Computed values

Crystal & Symmetry & Theory & Remark & Result \\
\hline
Li11GeAs5 & Cm & DFT-r2SCAN & - & germanium electric field gradient (V$_{zz}$) -7.23 ×10²¹ V/m²; electric field gradient asymmetry η at the germanium nucleus 0.78; abs(C$_Q$) for Ge 34.2 MHz; max. NQR freq. (Ge) 5.41 MHz \\
Ca$_4$MgN$_6$Si$_2$ & Fddd, No. 70 & DFT-r2SCAN & - & shear modulus G 54.5 GPa; E-modulus 140 GPa; Poisson's ratio σ 0.28; calculated density 3.08 g cm⁻³; bulk modulus 106 GPa; universal elastic anisotropy (A$_U$) 1.1 \\
AgTcO$_4$Br & C2/m & DFT-r2SCAN & - & V/N 19 Å³/atom \\
Ba3Gd4O9 & R32 & r2SCAN shifted to the HSE06 gap & - & long-wavelength limit of the optical refractive index n$_∞$ 1.96; electronic contribution to the dielectric constant 3.85; n(589 nm) 2.00; birefringence in the long-wavelength limit 0.012; birefringence at 589 nm 0.015; Abbe number V$_d$ 35 \\
In$_7$Pt$_2$Zr & I4/mmm, No. 139 & DFT-r2SCAN & - & enthalpy of formation -0.5 eV/atom \\
F$_8$SiSn$_2$ & C2/m, No. 12 & r2SCAN+rVV10 & - & effective mass of electrons along the crystallographic c axis 0.62 m0; electron mass parallel to the b-axis 6.1 m0; m$_e$* (⊥ bc) 7.2 m0 \\
AuCuY$_2$ & P2$_1$/m, No. 11 & DFT-r2SCAN & - & computed bandgap 0.0 eV \\
Ba$_2$IrO$_6$Zr & Fm$\bar{3}$m, No. 225 & DFT-r2SCAN & - & B$_0$ 179 GPa \\
Cs$_2$F$_6$Po & P$\bar{3}$m1, No. 164 & DFT-r2SCAN & - & B$_0$ 23 GPa \\
CeCuS2 & P21/c & DFT-r2SCAN & - & hole effective mass perpendicular to the ab plane 4.4 m0; a-axis hole effective mass 22 m0; m$_h$* (∥ b) 31 m0 \\
InPt$_2$Sr$_2$ & C2/c, No. 15 & DFT-r2SCAN & - & strontium electric field gradient (V$_{zz}$) 5.94 ×10²¹ V/m²; electric field gradient asymmetry η at the strontium nucleus 0.98; abs(C$_Q$) for Sr 43.8 MHz; max. NQR freq. (Sr) 6.69 MHz; indium electric field gradient (V$_{zz}$) -6.06 ×10²¹ V/m²; electric field gradient asymmetry η at the indium nucleus 0.09 \\
OTi$_{12}$Zr$_6$ & R$\bar{3}$m, No. 166 & DFT-r2SCAN & metallic, and in good metals electrons carry most of the heat & Pugh's ratio B/G 2.53; P-wave velocity V$_P$ 5.61 km s⁻¹; shear wave velocity 2.85 km s⁻¹; average sound velocity 3.20 km s⁻¹; θ$_D$ 360 K; lower limit of lattice thermal conductivity 0.90 W/(m·K) \\